Calculated properties

Crystal  Symmetry  experiment  Functional  Result
CsGeI3  No. 160  -  r2SCAN+rVV10  ρ 4.63 g cm⁻³; cohesive energy (E_coh) 2.77 eV per atom
Ba2As3P4Br  No. 11  -  r2SCAN+rVV10  ρ 4.31 g cm⁻³; energy above the convex hull of competing phases 20 meV/atom; cohesive energy (E_coh) 3.82 eV per atom
cesium lutetium chloride CsLuCl3  No. 194  -  r2SCAN+rVV10  ρ 4.75 g cm⁻³; energy above the convex hull of competing phases 157 meV/atom; cohesive energy (E_coh) 4.13 eV per atom; density of states at the Fermi level 0.30 per eV per atom
Na5TaSi2O9  No. 99  -  r²SCAN  ρ 3.70 g cm⁻³; cohesive energy (E_coh) 5.34 eV per atom
intermetallic Li3RhAl4  No. 160  -  r²SCAN  ρ 3.32 g cm⁻³; cohesive energy (E_coh) 3.52 eV per atom; density of states at the Fermi level 0.249 per eV per atom
B1 ScAs  -  cohesive energy = 945 kJ/mol (heats of formation)  r²SCAN  ρ 4.85 g cm⁻³; energy above the convex hull of competing phases -408 meV/atom; cohesive energy (E_coh) 5.04 eV per atom; density of states at the Fermi level 0.11 per eV per atom
intermetallic SrPd2In2  No. 129  -  PBEsol  ρ 7.67 g cm⁻³; density of states at the Fermi level 0.51 per eV per atom
intermetallic LuMgPdPt  No. 216  -  r²SCAN  ρ 11.59 g cm⁻³; energy above the convex hull of competing phases 45 meV/atom; cohesive energy (E_coh) 4.96 eV per atom; density of states at the Fermi level 0.49 per eV per atom